DFT results

compound; space group; theory; result
TiMn₂Ga₃ intermetallic; Cmmm, no. 65; r2SCAN; "shortest Mn–Ga distance 2.68 angstrom; shortest Ti–Ga distance 2.72 angstrom"
sodium magnesium fluoride (NaMgF₃); Pm3̄m, no. 221; r2SCAN; "shortest Mg–F distance 1.94 angstrom; shortest Na–F distance 2.75 angstrom"
Sc₃Ti₂NbN₆ (scandium titanium niobium nitride); C2/m, no. 12; r2SCAN; "shortest Ti–N distance 2.14 angstrom; shortest Nb–N distance 2.18 angstrom; shortest Sc–N distance 2.20 angstrom"
NbCoRuIr intermetallic; Pmmm, no. 47; r2SCAN; "shortest Co–Ir distance 2.68 angstrom; shortest Nb–Ru distance 2.68 angstrom"
Ca3PbBr8; P63mc; r2SCAN+rVV10; "shortest Ca–Br distance 2.87 angstrom; shortest Pb–Br distance 3.00 angstrom"
TlBe₂CrF₈ (thallium beryllium chromium fluoride); R3̄, no. 148; r2SCAN+U; "shortest Be–F distance 1.49 angstrom; shortest Cr–F distance 1.91 angstrom; shortest Tl–F distance 2.89 angstrom"
NaPuCl5; C2/c; r2SCAN+U; "shortest Pu–Cl distance 2.61 angstrom; shortest Na–Cl distance 2.85 angstrom"
KRaLaWO₆; F4̄3m, no. 216; r2SCAN; "shortest W–O distance 1.93 angstrom; shortest La–O distance 2.39 angstrom; shortest K–O distance 3.06 angstrom; shortest Ra–O distance 3.06 angstrom"
Na₃Th₂PuN₆ (sodium thorium plutonium nitride); C2/m, no. 12; r2SCAN; "shortest Pu–N distance 2.14 angstrom; shortest Th–N distance 2.43 angstrom; shortest Na–N distance 2.54 angstrom"
acetamide (C₂H₅NO); R3c, no. 161; r2SCAN+rVV10; "shortest H–N distance 1.02 angstrom; shortest C–H distance 1.09 angstrom; shortest C–O distance 1.25 angstrom"
Rb₄PdSi₂O₇; P1̄, no. 2; r2SCAN; "shortest Si–O distance 1.59 angstrom; shortest Pd–O distance 2.05 angstrom; shortest Rb–O distance 2.80 angstrom"
La₂Rh₅Zn₁₂ intermetallic; R3̄m, no. 166; r2SCAN; "shortest Rh–Zn distance 2.55 angstrom; nearest-neighbour spacing d(Rh–Rh) 2.60 angstrom; shortest La–Rh distance 2.93 angstrom"
GdBiO₂Br₂; P4mm, no. 99; r2SCAN+rVV10; "shortest Gd–O distance 2.28 angstrom; shortest Bi–O distance 2.30 angstrom; shortest Gd–Br distance 3.14 angstrom; shortest Bi–Br distance 3.21 angstrom"
BaAu₄Sn₆ intermetallic; P6̄m2, no. 187; r2SCAN; "shortest Au–Sn distance 2.85 angstrom; shortest Ba–Au distance 3.53 angstrom"
TlAuS₂ (thallium gold sulfide); P4/mbm, no. 127; r2SCAN+rVV10; "shortest Au–S distance 2.36 angstrom; shortest Tl–S distance 3.33 angstrom"
Mn₃Al₅ intermetallic; Cmmm, no. 65; r2SCAN; shortest Mn–Al distance 2.61 angstrom
CaGa₄Se₇ (calcium gallium selenide); Pmn2₁, no. 31; r2SCAN+rVV10; "shortest Ga–Se distance 2.37 angstrom; shortest Ca–Se distance 2.89 angstrom"
ZrV₂Pd₄As₄ (zirconium vanadium palladium arsenide); Pm, no. 6; r2SCAN; "shortest Pd–As distance 2.42 angstrom; shortest V–As distance 2.51 angstrom; shortest Zr–As distance 2.72 angstrom"
AgMnIrO₆ (silver manganese iridium oxide); P3̄1c, no. 163; r2SCAN; "shortest Mn–O distance 1.88 angstrom; shortest Ir–O distance 1.91 angstrom; shortest Ag–O distance 2.28 angstrom"
SrIrAs₂ (strontium iridium arsenide); R3̄m, no. 166; r2SCAN; "shortest Ir–As distance 2.55 angstrom; shortest Sr–As distance 3.07 angstrom"
Ag₂CrTi₂S₆ (silver chromium titanium sulfide); C2/m, no. 12; r2SCAN; "shortest Cr–S distance 2.40 angstrom; shortest Ti–S distance 2.40 angstrom; shortest Ag–S distance 2.45 angstrom"
Y₂Pd₃Sn₅ intermetallic; Cmc2₁, no. 36; r2SCAN; "shortest Pd–Sn distance 2.65 angstrom; shortest Y–Pd distance 2.88 angstrom; shortest Y–Sn distance 3.17 angstrom"
CaLa2Mg; Immm; r2SCAN; "shortest La–Mg distance 3.39 angstrom; shortest Ca–Mg distance 3.44 angstrom"
Ta₁₂P₇ (tantalum phosphide); P6̄, no. 174; r2SCAN; shortest Ta–P distance 2.49 angstrom
Cs₂HgCoCl₆ (cesium mercury cobalt chloride); Fm3̄m, no. 225; r2SCAN+U+rVV10; "shortest Co–Cl distance 2.46 angstrom; shortest Hg–Cl distance 2.66 angstrom; shortest Cs–Cl distance 3.62 angstrom"
Sc₅P₃ (scandium phosphide); P6₃/mcm, no. 193; r2SCAN; shortest Sc–P distance 2.61 angstrom
KNaFeBr4; P21; r2SCAN+U+rVV10; "shortest Fe–Br distance 2.44 angstrom; shortest Na–Br distance 3.02 angstrom; shortest K–Br distance 3.24 angstrom"
Mg₃NbIr₄ intermetallic; P4/mmm, no. 123; r2SCAN; "shortest Mg–Ir distance 2.68 angstrom; shortest Nb–Ir distance 2.68 angstrom"
Zn₁₃Al₁₆ intermetallic; I4̄3m, no. 217; r2SCAN; shortest Zn–Al distance 2.62 angstrom
BaAg₂Nb₂O₇ (barium silver niobium oxide); Imm2, no. 44; r2SCAN; "shortest Nb–O distance 1.89 angstrom; shortest Ag–O distance 2.23 angstrom; shortest Ba–O distance 2.77 angstrom"
La₂Ni₃AgGa₄ intermetallic; P4̄m2, no. 115; r2SCAN; "shortest Ni–Ga distance 2.39 angstrom; shortest Ag–Ga distance 2.54 angstrom; shortest La–Ga distance 3.23 angstrom"
La₃RuCu intermetallic; C2/m, no. 12; r2SCAN; "nearest-neighbour spacing d(Cu–Cu) 2.39 angstrom; shortest La–Ru distance 2.80 angstrom; shortest La–Cu distance 2.99 angstrom"